Simulation summary

Compound	Space group	Theory	Result
FeNi2Pd8	C2/m	DFT-r2SCAN	shortest Ni–Pd bond length 2.63 Å; shortest Fe–Pd bond length 2.65 Å
HoTmO2(OH)2	Pm, #6	DFT-r2SCAN	a-axis hole mass mh,a 0.85 m₀; hole effective mass along the b axis 1.4 m₀; out-of-plane hole effective mass (⊥ ab) 18 m₀
Rb3CePm2S6	C2/m, #12	r²SCAN+rVV10	me* 0.68 m₀
Y2RhIrGa4	Amm2	DFT-r2SCAN	E_form -0.84 eV/atom
YHfGa6	P4/mmm, #123	DFT-r2SCAN	theoretical band-gap energy 0.00 eV
EuGdAlO4	I4mm, #107	DFT-r2SCAN	magnetic moment on the europium atom -6.58 μ_B; magnetic moment on the gadolinium atom 6.81 μ_B
FrOsF6	R-3m, #166	DFT-r2SCAN	net magnetic moment μ 0.00 μB per atom
Ti2TaPd	P4/mmm, #123	DFT-r2SCAN	unscreened Drude plasma frequency ħω_p 5.25 eV; minimum unscreened ħω_p over polarizations 3.69 eV; lowest plasmon energy 13.35 eV; −ε′/ε″ (633 nm) 0.37; total solar absorptance of an opaque surface 36 %; T_lum (film thickness 10 nm) 25 %
CuPd2PtO6	Cmmm	DFT-r2SCAN	stiffness matrix element C11 292 GPa; stiffness matrix element C12 151 GPa; stiffness matrix element C13 139 GPa; stiffness matrix element C22 356 GPa; stiffness matrix element C23 154 GPa; stiffness matrix element C33 283 GPa
TlV2WO8	C2/m, #12	DFT-HSE06	theoretical band-gap energy 0.00 eV
CoMn2Br6	C2/m, #12	r²SCAN+U+rVV10	avg. Bader charge (Co) 1.15 e; avg. Bader charge (Mn) 1.36 e; avg. Bader charge (Br) -0.64 e
PrRhGe	Pnma, #62	DFT-r2SCAN	position of the reflectivity dip 630 nm; dip reflectivity R_dip 43 %
Ba2CuAu6Ga	R-3m, #166	DFT-r2SCAN	shortest Au–Ga bond length 2.52 Å; shortest Cu–Au bond length 2.54 Å; shortest Ba–Au bond length 3.48 Å
CaLaPTe	R3m	r²SCAN+rVV10	me* 0.41 m₀
YScAgAl	F-43m, #216	DFT-r2SCAN	electron occupation of the 3p subshell per aluminum atom 2.8; Al 3p-band center vs. EF (occupied states) -1.82 eV
MgMn5Ti(PO4)6	P1	r²SCAN+U	E above hull 82 meV per atom; ρ 3.28 g/cc